According to r²SCAN, ScCu5 (space group P6/mmm) has a C_abs/V of a small sphere in water (400–700 nm) of 21 μm²/μm³ and a C_abs/V of a small sphere in water (700–1350 nm) of 4.2 μm²/μm³.

According to r²SCAN, B3 Co1 W3 (space group Cmcm) has a C_abs/V of a small sphere in water (400–700 nm) of 12 μm²/μm³ and a C_abs/V of a small sphere in water (700–1350 nm) of 4.0 μm²/μm³.

At the r²SCAN level, Ti2RhPd (space group I4/mmm) shows a magnetization M of 0.00 μB per atom.

At the r²SCAN level, Ag2 Ge1 Mn1 S4 (space group I-4) shows a compression modulus of 61 GPa.

According to r²SCAN, ordered Zr0.5Ti0.5As (space group P-6m2) has a λ_dip (reflectance) of 460 nm and a dip reflectance of 42 %.

According to r2SCAN+U, Cr1 Li2 O2 (space group Immm) has a Bader volume averaged over Li sites of 2.9 Å3, a Bader volume averaged over Cr sites of 14.2 Å3 and a Bader volume averaged over O sites of 15.1 Å3.

At the r2SCAN+rVV10 level, In2BiTe (space group R-3m) shows an elastic shear modulus of 20.4 GPa, an E of 54.1 GPa, a Poisson's ratio of 0.32, a theoretical density of 7.90 g/cm³, a B of 50.9 GPa and an AU of 1.1.

At the r²SCAN level, Au6 Ba12 Sn1 (space group Im-3) shows a distance between nearest gold atoms of 2.95 angstrom, a minimum barium–gold bond distance d_min of 3.21 angstrom and a minimum barium–tin bond distance d_min of 4.06 angstrom.

According to r²SCAN, Pt3 Pu2 Si4 Tc1 (space group P-4m2) has an orbital-resolved DOS at EF for Pu 6d (eV⁻¹ per Pu atom) of 0.41, an orbital-resolved DOS at EF for Pu 5f (eV⁻¹ per Pu atom) of 1.12, an orbital-resolved DOS at EF for Tc 4d (eV⁻¹ per Tc atom) of 0.56, an orbital-resolved DOS at EF for Pt 5d (eV⁻¹ per Pt atom) of 0.12 and an orbital-resolved DOS at EF for Si 3p (eV⁻¹ per Si atom) of 0.18.

At the r2SCAN+rVV10 level, C10H6CoN6NaO8 (space group P-1) shows a compression modulus of 25 GPa.

At the r2SCAN+rVV10 level, As1 Cl13 P1 Ta1 (space group Cmc21) shows a minimum phosphorus–chlorine bond distance d_min of 1.95 angstrom, a minimum arsenic–chlorine bond distance d_min of 2.19 angstrom and a minimum tantalum–chlorine bond distance d_min of 2.34 angstrom.

According to r2SCAN+U+rVV10, Hg3MnS2F6 (space group P-3m1) has an electron eff. mass (ab plane) of 0.67 m₀ and an effective electron mass in the c direction of 0.91 m₀.

According to r²SCAN, N1 Ti2 V1 Zn1 (space group P4/mmm) has a CIELAB lightness of 80, a CIE 1976 a* coordinate of -6, a CIELAB b* of 3 and a chroma C* of 7.

According to r²SCAN, Cl2 Cs2 F4 Pd1 (space group I4/mmm) has a r2SCAN Eg w/o SOC of 1.83 eV.

According to r²SCAN, Dy5 Ga3 (space group I4/mcm) has a compression modulus of 62 GPa.

At the r²SCAN level, Be3 O4 Zn1 (space group I-42m) shows a mh (∥ ab) of 1.5 m₀ and a c-axis hole mass mh,c of 2.1 m₀.